Q: What does HSE06 ΔSCF on r²SCAN+rVV10 geometries give for a surface O atom (bonded to Si, and to Si of the adsorbate; accepting an H bond from N; level with the adsorbate-free surface's top heavy atom) beside intact adsorbed Si2Cl6 on β-Si3N4(0001) termination carrying 6.0 OH + 6.0 NH per nm² (θ = 0.67 nm⁻²) (remark: its lab check passed, but had no case like this; the surface is metastable, as it has a lower form; partly dissociated, with a bond stretched by over 18%; a bond of the surface opens)?
A: The core-level O 1s binding energy (from the vacuum level of the adsorbate-free surface, calibrated to one measured line) is 537.64 eV.